DyPt8P2 (C2/m) was studied in DFT (r2SCAN), where its interband contribution to ε_2 at 3 eV equals 12 and its interband contribution to ε_2 at 5 eV equals 7.6.

Within r2SCAN+rVV10, Ba6PdPt2 (P-31m) is found to have an interband contribution to ε_2 at 0.5 eV of 30, an interband contribution to ε_2 at 0.75 eV of 22, an interband contribution to ε_2 at 1 eV of 17, an interband contribution to ε_2 at 1.25 eV of 14, an interband contribution to ε_2 at 1.5 eV of 11 and an interband contribution to ε_2 at 2 eV of 7.9.

Within DFT (r2SCAN), Ta3Ga (Cmcm) is found to have an interband contribution to ε_2 at 3 eV of 18 and an interband contribution to ε_2 at 5 eV of 13.

Within DFT (r2SCAN), Cu3Ag2In8 (Cmmm) is found to have an interband contribution to ε_2 at 0.5 eV of 116, an interband contribution to ε_2 at 0.75 eV of 46, an interband contribution to ε_2 at 1 eV of 41, an interband contribution to ε_2 at 1.25 eV of 45, an interband contribution to ε_2 at 1.5 eV of 38 and an interband contribution to ε_2 at 2 eV of 22.

Within r2SCAN+U, Li4CeCu3F12 (Im-3) is found to have an interband contribution to ε_2 at 3 eV of 0.00 and an interband contribution to ε_2 at 5 eV of 0.58.

V2MnRh (P4/mmm) was studied in DFT (r2SCAN), where its interband contribution to ε_2 at 3 eV equals 18 and its interband contribution to ε_2 at 5 eV equals 11.

Mg3Ga7 (C2/m) was studied in DFT (r2SCAN), where its interband contribution to ε_2 at 0.5 eV equals 188, its interband contribution to ε_2 at 0.75 eV equals 115, its interband contribution to ε_2 at 1 eV equals 90, its interband contribution to ε_2 at 1.25 eV equals 60, its interband contribution to ε_2 at 1.5 eV equals 40 and its interband contribution to ε_2 at 2 eV equals 22.

SrZnGe (P-6m2) was studied in DFT (r2SCAN), where its interband contribution to ε_2 at 3 eV equals 8.8 and its interband contribution to ε_2 at 5 eV equals 5.9.

Within DFT (r2SCAN), Ba2Sn3Ge2 (C2/m) is found to have an interband contribution to ε_2 at 0.5 eV of 38, an interband contribution to ε_2 at 0.75 eV of 29, an interband contribution to ε_2 at 1 eV of 24, an interband contribution to ε_2 at 1.25 eV of 17, an interband contribution to ε_2 at 1.5 eV of 15 and an interband contribution to ε_2 at 2 eV of 18.

BaNiCuSi (P-6m2) was studied in DFT (r2SCAN), where its interband contribution to ε_2 at 0.5 eV equals 27, its interband contribution to ε_2 at 0.75 eV equals 22, its interband contribution to ε_2 at 1 eV equals 19, its interband contribution to ε_2 at 1.25 eV equals 16, its interband contribution to ε_2 at 1.5 eV equals 12 and its interband contribution to ε_2 at 2 eV equals 9.3.

Mg6Sn5Bi (Immm) was studied in DFT (r2SCAN), where its interband contribution to ε_2 at 3 eV equals 14 and its interband contribution to ε_2 at 5 eV equals 2.7.

Y4PdCu3 (Pmm2) was studied in DFT (r2SCAN), where its interband contribution to ε_2 at 0.5 eV equals 65, its interband contribution to ε_2 at 0.75 eV equals 56, its interband contribution to ε_2 at 1 eV equals 39, its interband contribution to ε_2 at 1.25 eV equals 29, its interband contribution to ε_2 at 1.5 eV equals 22 and its interband contribution to ε_2 at 2 eV equals 11.

Within DFT (r2SCAN), CaMg2Pd (Cmcm) is found to have an interband contribution to ε_2 at 0.5 eV of 73, an interband contribution to ε_2 at 0.75 eV of 46, an interband contribution to ε_2 at 1 eV of 29, an interband contribution to ε_2 at 1.25 eV of 23, an interband contribution to ε_2 at 1.5 eV of 13 and an interband contribution to ε_2 at 2 eV of 6.2.

Ca2MgPt4Sb3 (P-4m2) was studied in DFT (r2SCAN), where its interband contribution to ε_2 at 3 eV equals 10 and its interband contribution to ε_2 at 5 eV equals 6.3.

Mg4Ag2Ga5 (P2/m) was studied in DFT (r2SCAN), where its interband contribution to ε_2 at 0.5 eV equals 151, its interband contribution to ε_2 at 0.75 eV equals 90, its interband contribution to ε_2 at 1 eV equals 70, its interband contribution to ε_2 at 1.25 eV equals 44, its interband contribution to ε_2 at 1.5 eV equals 32 and its interband contribution to ε_2 at 2 eV equals 22.

Within DFT (r2SCAN), Ca3Rh2Pd2As4 (P-3m1) is found to have an interband contribution to ε_2 at 3 eV of 8.6 and an interband contribution to ε_2 at 5 eV of 6.4.

Within DFT (r2SCAN), Sc6Ge2TeS3 (C2/m) is found to have an interband contribution to ε_2 at 3 eV of 8.8 and an interband contribution to ε_2 at 5 eV of 7.4.

Within DFT (r2SCAN), Pd8PTe2 (C2/m) is found to have an interband contribution to ε_2 at 0.5 eV of 80, an interband contribution to ε_2 at 0.75 eV of 47, an interband contribution to ε_2 at 1 eV of 30, an interband contribution to ε_2 at 1.25 eV of 25, an interband contribution to ε_2 at 1.5 eV of 20 and an interband contribution to ε_2 at 2 eV of 14.

Within DFT (r2SCAN), YGaSi (I4_1md) is found to have an interband contribution to ε_2 at 0.5 eV of 72, an interband contribution to ε_2 at 0.75 eV of 53, an interband contribution to ε_2 at 1 eV of 34, an interband contribution to ε_2 at 1.25 eV of 30, an interband contribution to ε_2 at 1.5 eV of 28 and an interband contribution to ε_2 at 2 eV of 22.

Zr4ZnP (P4/mcc) was studied in DFT (r2SCAN), where its interband contribution to ε_2 at 3 eV equals 12 and its interband contribution to ε_2 at 5 eV equals 8.7.

Within DFT (r2SCAN), Ag9ZnAl2 (P4/mmm) is found to have an interband contribution to ε_2 at 3 eV of 5.9 and an interband contribution to ε_2 at 5 eV of 3.9.

Within DFT (r2SCAN), Mg2Pd3 (C2/m) is found to have an interband contribution to ε_2 at 3 eV of 8.6 and an interband contribution to ε_2 at 5 eV of 4.6.

Sc5Rh4Cu (P4/mmm) was studied in DFT (r2SCAN), where its interband contribution to ε_2 at 3 eV equals 6.4 and its interband contribution to ε_2 at 5 eV equals 12.

Within DFT (r2SCAN), CaScMgPt2 (I-4m2) is found to have an interband contribution to ε_2 at 0.5 eV of 49, an interband contribution to ε_2 at 0.75 eV of 31, an interband contribution to ε_2 at 1 eV of 21, an interband contribution to ε_2 at 1.25 eV of 18, an interband contribution to ε_2 at 1.5 eV of 15 and an interband contribution to ε_2 at 2 eV of 11.

Hf2Cr3Ir (P63/mmc) was studied in DFT (r2SCAN), where its interband contribution to ε_2 at 0.5 eV equals 64, its interband contribution to ε_2 at 0.75 eV equals 54, its interband contribution to ε_2 at 1 eV equals 45, its interband contribution to ε_2 at 1.25 eV equals 37, its interband contribution to ε_2 at 1.5 eV equals 33 and its interband contribution to ε_2 at 2 eV equals 27.

Within DFT (r2SCAN), Ba3Ir4Sn4 (I-43m) is found to have an interband contribution to ε_2 at 0.5 eV of 41, an interband contribution to ε_2 at 0.75 eV of 18, an interband contribution to ε_2 at 1 eV of 8.1, an interband contribution to ε_2 at 1.25 eV of 19, an interband contribution to ε_2 at 1.5 eV of 17 and an interband contribution to ε_2 at 2 eV of 17.

TiNbSe4 (P2/m) was studied in r2SCAN+rVV10, where its interband contribution to ε_2 at 0.5 eV equals 20, its interband contribution to ε_2 at 0.75 eV equals 13, its interband contribution to ε_2 at 1 eV equals 14, its interband contribution to ε_2 at 1.25 eV equals 14, its interband contribution to ε_2 at 1.5 eV equals 14 and its interband contribution to ε_2 at 2 eV equals 6.9.

Within DFT (r2SCAN), Zr4MoZn3 (P4/mmm) is found to have an interband contribution to ε_2 at 0.5 eV of 58, an interband contribution to ε_2 at 0.75 eV of 35, an interband contribution to ε_2 at 1 eV of 34, an interband contribution to ε_2 at 1.25 eV of 32, an interband contribution to ε_2 at 1.5 eV of 23 and an interband contribution to ε_2 at 2 eV of 22.

Within DFT (r2SCAN), WIr2 (Cmcm) is found to have an interband contribution to ε_2 at 0.5 eV of 97, an interband contribution to ε_2 at 0.75 eV of 69, an interband contribution to ε_2 at 1 eV of 53, an interband contribution to ε_2 at 1.25 eV of 48, an interband contribution to ε_2 at 1.5 eV of 43 and an interband contribution to ε_2 at 2 eV of 32.

Hf4Zn2Al5 (P2/m) was studied in DFT (r2SCAN), where its interband contribution to ε_2 at 0.5 eV equals 63, its interband contribution to ε_2 at 0.75 eV equals 50, its interband contribution to ε_2 at 1 eV equals 36, its interband contribution to ε_2 at 1.25 eV equals 32, its interband contribution to ε_2 at 1.5 eV equals 28 and its interband contribution to ε_2 at 2 eV equals 25.

FeNi2Au (I4/mmm) was studied in DFT (r2SCAN), where its interband contribution to ε_2 at 3 eV equals 10 and its interband contribution to ε_2 at 5 eV equals 5.1.

Within DFT (r2SCAN), ScCo2Si4 (Pnma) is found to have an interband contribution to ε_2 at 0.5 eV of 34, an interband contribution to ε_2 at 0.75 eV of 24, an interband contribution to ε_2 at 1 eV of 17, an interband contribution to ε_2 at 1.25 eV of 14, an interband contribution to ε_2 at 1.5 eV of 16 and an interband contribution to ε_2 at 2 eV of 20.